Simulation summary

chalcanthite (CuSO₄·5H₂O)
functional: r²SCAN+U+rVV10
average net Bader charge per Cu atom: 1.37 e
average net Bader charge per H atom: 0.65 e
average net Bader charge per S atom: 4.06 e
average net Bader charge per O atom: -1.32 e

NaInCr₂O₈·2H₂O (space group C2/m, monoclinic)
functional: DFT (r2SCAN)
average net Bader charge per Na atom: 0.92 e
average net Bader charge per In atom: 2.11 e
average net Bader charge per Cr atom: 2.21 e
average net Bader charge per O atom: -1.01 e
average net Bader charge per H atom: 0.66 e

SrTiGe3 (space group P63/mmc)
functional: DFT (r2SCAN)
average net Bader charge per Sr atom: 1.37 e
average net Bader charge per Ti atom: 1.23 e
average net Bader charge per Ge atom: -0.87 e

KNa₂CrF₆ (space group P2₁/c, monoclinic)
functional: r²SCAN+U
average net Bader charge per K atom: 0.90 e
average net Bader charge per Na atom: 0.91 e
average net Bader charge per Cr atom: 2.05 e
average net Bader charge per F atom: -0.79 e

Pd₆AuTe (space group Fm3̄m, cubic)
functional: DFT (r2SCAN)
average net Bader charge per Pd atom: -0.04 e
average net Bader charge per Au atom: -0.17 e
average net Bader charge per Te atom: 0.43 e

ZrRhAs (space group F4̄3m, cubic)
functional: DFT (r2SCAN)
average net Bader charge per Zr atom: 1.71 e
average net Bader charge per Rh atom: -1.01 e
average net Bader charge per As atom: -0.70 e

Zr₂Ir₂Ga (space group C2/c, monoclinic)
functional: DFT (r2SCAN)
average net Bader charge per Zr atom: 1.67 e
average net Bader charge per Ir atom: -1.60 e
average net Bader charge per Ga atom: -0.15 e

Sr₄Ca₄Co₅Fe₃O₂₄ (space group P1, triclinic)
functional: r²SCAN+U
average net Bader charge per Sr atom: 1.63 e
average net Bader charge per Ca atom: 1.63 e
average net Bader charge per Co atom: 1.75 e
average net Bader charge per Fe atom: 1.96 e
average net Bader charge per O atom: -1.15 e

TiMoIr₆ (space group P4/mmm, tetragonal)
functional: DFT (r2SCAN)
average net Bader charge per Ti atom: 1.65 e
average net Bader charge per Mo atom: 1.25 e
average net Bader charge per Ir atom: -0.48 e

C14H19N7 (space group P-1)
functional: r²SCAN+rVV10
average net Bader charge per C atom: 0.33 e
average net Bader charge per H atom: 0.07 e
average net Bader charge per N atom: -0.86 e

K₂BaPuO₆ (space group P2₁/c, monoclinic)
functional: DFT (r2SCAN)
average net Bader charge per K atom: 0.86 e
average net Bader charge per Ba atom: 1.63 e
average net Bader charge per Pu atom: 2.81 e
average net Bader charge per O atom: -1.03 e

CsPbTmBr6 (space group P312)
functional: r²SCAN+rVV10
average net Bader charge per Cs atom: 0.87 e
average net Bader charge per Pb atom: 1.22 e
average net Bader charge per Tm atom: 2.04 e
average net Bader charge per Br atom: -0.69 e

HfCu₅Al₇ (space group Imm2, orthorhombic)
functional: DFT (r2SCAN)
average net Bader charge per Hf atom: 1.25 e
average net Bader charge per Cu atom: -1.44 e
average net Bader charge per Al atom: 0.85 e

BiIrI₆ (space group C2, monoclinic)
functional: r²SCAN+rVV10
average net Bader charge per Bi atom: 1.15 e
average net Bader charge per Ir atom: 0.22 e
average net Bader charge per I atom: -0.23 e

Ag2ICl2 (space group Immm)
functional: r²SCAN+rVV10
average net Bader charge per Ag atom: 0.61 e
average net Bader charge per I atom: -0.10 e
average net Bader charge per Cl atom: -0.56 e

Sc₅CoAu₂ (space group Pbam, orthorhombic)
functional: DFT (r2SCAN)
average net Bader charge per Sc atom: 1.45 e
average net Bader charge per Co atom: -2.61 e
average net Bader charge per Au atom: -2.31 e

TiNiSi-type MnNiGe
functional: DFT (r2SCAN)
average net Bader charge per Mn atom: 0.77 e
average net Bader charge per Ni atom: -0.30 e
average net Bader charge per Ge atom: -0.47 e

Fr₂LiBiI₆ (space group Fm3̄m, cubic)
functional: r²SCAN+rVV10
average net Bader charge per Fr atom: 0.85 e
average net Bader charge per Li atom: 0.91 e
average net Bader charge per Bi atom: 1.23 e
average net Bader charge per I atom: -0.64 e

Fe₃Ir₈ (space group C2/m, monoclinic)
functional: DFT (r2SCAN)
average net Bader charge per Fe atom: 0.82 e
average net Bader charge per Ir atom: -0.31 e

MgTiTa (space group P4/nmm, tetragonal)
functional: DFT (r2SCAN)
average net Bader charge per Mg atom: 0.63 e
average net Bader charge per Ti atom: 0.45 e
average net Bader charge per Ta atom: -1.08 e

CoPt3Te8 (space group C2/m)
functional: r²SCAN+rVV10
average net Bader charge per Co atom: 0.16 e
average net Bader charge per Pt atom: -0.46 e
average net Bader charge per Te atom: 0.15 e

Ag3MnBr6Cl2 (space group C2/m)
functional: r²SCAN+U+rVV10
average net Bader charge per Ag atom: 0.72 e
average net Bader charge per Mn atom: 1.36 e
average net Bader charge per Br atom: -0.41 e
average net Bader charge per Cl atom: -0.51 e

EuMg3Ge3 (space group Cmcm)
functional: DFT (r2SCAN)
average net Bader charge per Eu atom: 1.30 e
average net Bader charge per Mg atom: 1.53 e
average net Bader charge per Ge atom: -1.97 e

MnCu₅Zn₈ (space group C2, monoclinic)
functional: DFT (r2SCAN)
average net Bader charge per Mn atom: 0.63 e
average net Bader charge per Cu atom: -0.22 e
average net Bader charge per Zn atom: 0.06 e